DFT results

We ran r²SCAN on LiBO₂ in P4₁2₁2 and found that its mass per unit volume is 2.85 g/cm3, its formation energy ΔEcp relative to the most competing phases is 19 meV/atom and its cohesive energy is 5.91 eV/atom. Experiment gives LiBO2 (phase not stated) a density of 2.18 g/cm³ (298 K, monoclinic).
We ran r²SCAN+U on NiFeHfO₅ in Cmc2₁ and found that its mass per unit volume is 6.46 g/cm3 and its formation energy ΔEcp relative to the most competing phases is 149 meV/atom.
We ran r²SCAN on Li3Ni2N2 in Pmm2 and found that its formation energy from the elements is -0.33 eV/atom.
We ran r²SCAN+U+rVV10 on Cu₃PdO₄ in Cmmm and found that its atomic volume is 11.1 Å3/atom.
We ran r²SCAN+rVV10 on MgBeTe₂ in P4₁2₁2 and found that its atomic volume is 28.5 Å3/atom.
When LiMgHf₂Ir₂AlSn in R3m is calculated with r²SCAN, the net spin moment is 0.00 Bohr magnetons per atom.
When Zr₂Ge₃ in Immm is calculated with r²SCAN, the atomic volume is 18.6 Å3/atom.
We ran r²SCAN on CaMnAs in P4/nmm and found that its mass per unit volume is 4.51 g/cm3, its cohesive energy is 3.56 eV/atom and its DOS(EF) is 0.256 per eV per atom.